Calculated properties

tetragonal S<sub>2</sub>V<sub>3</sub> [I4/mmm]
functional: PET-OMAD-S (machine-learned potential)
remark: doubtful: it includes the strain energy of another functional's geometry
enthalpy of formation: -0.85 eV per atom

orthorhombic Cu<sub>2</sub>Rh<sub>5</sub> [Immm]
functional: MS-B86bl
remark: doubtful: it includes the strain energy of another functional's geometry
enthalpy of formation: 0.06 eV per atom

tetragonal Mo<sub>2</sub>Ta<sub>3</sub>W [P4/mmm]
functional: r2SCAN+SOC
remark: doubtful: it includes the strain energy of another functional's geometry
enthalpy of formation: -0.17 eV per atom

monoclinic MgO<sub>4</sub>SiZn [P2/m]
functional: DFT (PBEsol)
enthalpy of formation: -2.39 eV per atom

monoclinic Ag<sub>2</sub>Ba<sub>2</sub>Sn [C2/c]
functional: BLYP+D3
remark: doubtful: it includes the strain energy of another functional's geometry
enthalpy of formation: -0.54 eV per atom

monoclinic BaIn<sub>2</sub>O<sub>4</sub> [P2<sub>1</sub>/m]
functional: r2SCAN meta-GGA
enthalpy of formation: -2.20 eV per atom

hexagonal Ge<sub>2</sub>Ru<sub>6</sub>Si [P-62m]
functional: optB88-vdW
remark: doubtful: it includes the strain energy of another functional's geometry
enthalpy of formation: -0.01 eV per atom

rhombohedral Au<sub>3</sub>BiNa<sub>2</sub>RbSb [R3m]
functional: DFT-LDA
enthalpy of formation: -0.33 eV per atom

monoclinic IrPZr<sub>2</sub> [P2<sub>1</sub>/m]
functional: DFT-LDA
remark: doubtful: it includes the strain energy of another functional's geometry
enthalpy of formation: -1.12 eV per atom

tetragonal Au<sub>2</sub>Cu [I4/mmm]
functional: r2SCAN meta-GGA
enthalpy of formation: -0.05 eV per atom

tetragonal CoIrLaP<sub>2</sub> [I-4m2]
functional: TM
remark: doubtful: it includes the strain energy of another functional's geometry
enthalpy of formation: -0.99 eV per atom

monoclinic Al<sub>2</sub>As<sub>5</sub>GaIn<sub>3</sub>P [Cm]
functional: PET-OMAD-S (machine-learned potential)
enthalpy of formation: -0.29 eV per atom